DFT results

HSE run on orthorhombic ZrMg₂O₄ (space group Pbam) finished: calculated band gap = 5.5 eV
r2SCAN+rVV10 run on tetragonal CuAg₃Cl₄ (space group I4̄2m) finished: calculated band gap = 0.7 eV
PBE0 run on tetragonal SnCeO₄ (space group P4/mmm) finished: calculated band gap = 2.8 eV
HSE run on rhombohedral Zn₄BeSSe₄ (space group R3m) finished: calculated band gap = 2.7 eV
MS-B86bl run on rhombohedral SnMgSe₂ (space group R3̄m) finished: calculated band gap = 0.6 eV
LDA run on hexagonal stannous selenide (space group P6₃mc) finished: calculated band gap = 0.0 eV; vs experimental value: SnSe (orthorhombic distorted rock salt): band gap = 0.9 eV (300 K, indirect)
GGA-PBEsol run on tetragonal ZnPt₃V₂ (space group P4/mmm), +1.5% uniaxial deformation along [001] finished: calculated band gap = 0.0 eV
HSE12s run on orthorhombic V₂HfTaN₄ (space group Pmm2), same cell size and shape as TaNbV₂N₄ finished: calculated band gap = 0.0 eV
HSE run on Tl2SiSe3 (space group P-1), -2.4% biaxial strain in the (001) plane, other dimensions held finished: calculated band gap = 2.2 eV; vs experimental value: unstrained Tl2SiSe3 (phase not stated): band gap = 2.1 eV
HSE run on trigonal ZnVCaF₆ (space group P312) finished: calculated band gap = 2.9 eV
HSE run on tetragonal Sn₃PtLa (space group I4mm) finished: calculated band gap = 0.0 eV
rev-vdW-DF2 run on trigonal PtLaI (space group P3̄m1), biaxially strained by +2.25% in the (0001) plane, cell otherwise fixed finished: calculated band gap = 0.9 eV